{"compound": "Co7Si16Bi", "space_group": "Fm-3m, #225", "system": "isolated Bi solute atom", "method": "r2SCAN", "solution energy E_sol of the solute [eV]": 3.19, "dopant ΔH_sol at saturation [eV]": 3.19, "volume change per dopant atom [Å³]": 14.6, "dopant–vacancy binding energy [eV]": 1.13}
{"compound": "TiNiGe (1 0 1)", "space_group": "Pnma, #62", "method": "the study of adsorption in HSE06+D4 (starting from r2SCAN's structures)", "nitrogen adsorption energy E_ads at the HSE06-D4 level [eV]": -2.42, "oxygen adsorption energy E_ads at the HSE06-D4 level [eV]": -2.75, "difference in adsorption energies ΔE_ads(N) − ΔE_ads(O) from D4-corrected HSE06 [eV]": 0.329}